| Crystal | Space group | System | Functional | Remark | Ionisation energy [eV] |
|---|---|---|---|---|---|
| BeB$_2$C$_2$ (011) | Pmmn | 2 C termination above Be, from the bulk band edges | DFT-HSE06 | - | 5.9 |
| Al$_4$V$_2$O$_9$ (0001) | P$\bar{3}$c1 | V termination above 3 O, from the bulk band edges | r²SCAN+U | - | 4.1 |
| ErZnAsO (101) | P4/nmm | As termination above ZnO, from the bulk band edges | DFT-HSE06 | 4f levels left out | 5.1 |
| Ca$_2$Rh$_3$O$_8$ (31$\bar{1}$) | C2/m | 2 O termination above Rh, from the bulk band edges | DFT-HSE06 | - | 6.1 |
| ordered Hf$_{0.875}$Zr$_{0.125}$O$_2$ (001) | P1 | 2 O termination above 2 O, 2 Hf, 2 Hf, 2 O, 2 O, 2 O, 2 O and HfZr, from the bulk band edges | DFT-r2SCAN | - | 8.0 |
| SrCo$_2$(PO$_4$)$_2$ (001) | P$\bar{1}$ | O termination above Co, from the bulk band edges | r²SCAN+U | - | 7.9 |
| AgCu$_3$In$_4$Te$_8$ (102) | P1 | 2 Te termination above AgCuIn$_2$, from the bulk band edges | DFT-HSE06 | - | 5.2 |
| NaAuO$_2$ (sodium aurate) | Cmcm | (010) surface, Na termination above 2 O, from the bulk band edges | DFT-r2SCAN | - | 3.3 |
| SrZnNiF6 | P-31c | (10-12) surface, ending in 2 F over 2 F and ZnNi, from the bulk band edges | DFT-HSE06 | - | 8.4 |
| YI3 | R-3 | (0001) surface, ending in 3 I over 2 Y, from the bulk band edges | DFT-HSE06 | - | 7.0 |
| RuAsTe | P21/c | (010) surface, ending in As over Te, from the bulk band edges | DFT-r2SCAN | - | 5.3 |
| orthorhombic magnesium metasilicate perovskite (010) | - | O termination above Si, from the bulk band edges | DFT-HSE06 | - | 8.8 |
| Li$_2$CuO$_2$ (dilithium cuprate) | C2/m | (20$\bar{1}$) surface, Li termination above O, from the bulk band edges | DFT-HSE06 | - | 4.2 |
| Ba$_2$CaWN$_4$ (001) | Fddd | Ba termination above Ca, from the bulk band edges | DFT-r2SCAN | - | 2.8 |
| BaMgNiF$_6$ (10$\bar{1}$2) | P$\bar{3}$1c | 4 F termination above MgNi, from the bulk band edges | DFT-HSE06 | - | 8.1 |
| AgCd$_2$InS$_4$ (001) | Cm | Ag termination above S, from the bulk band edges | r²SCAN+rVV10 | - | 4.4 |
| V2Te2O7F2 | P-1 | (010) surface, ending in O over F, from the bulk band edges | DFT-HSE06 | - | 7.6 |
| BaCu$_2$SnS$_4$ (barium copper tin sulfide) | P3$_1$21 | (0001) surface, a half layer of Ba termination above S, from the bulk band edges | DFT-HSE06 | - | 4.0 |
| VRhAs (210) | Pnma | As termination above V, from the bulk band edges | DFT-r2SCAN | - | 4.5 |
| AlSiSe$_3$ (10$\bar{1}$2) | P$\bar{3}$1m | a half layer of Se termination above a half layer of Se, AlSi, a half layer of Se and 2 Se, from the bulk band edges | DFT-HSE06 | - | 6.4 |
| CaIr$_2$P$_2$ (0001) | P3$_2$21 | P termination above CaIr, from the bulk band edges | DFT-HSE06 | - | 4.2 |
| Na$_2$PdO$_3$ (131) | C2/m | O termination above Na$_2$PdO, from the bulk band edges | DFT-HSE06 | - | 5.8 |
| ZnCoCr$_4$O$_8$ (100) | F$\bar{4}$3m | a half layer of Co termination above Cr$_2$O$_2$, from the bulk band edges | DFT-HSE06 | - | 5.9 |
| monoclinic double perovskite Sr$_2$CaMoO$_6$ (001) | - | 2 O termination above CaMo, from the bulk band edges | DFT-r2SCAN | - | 6.1 |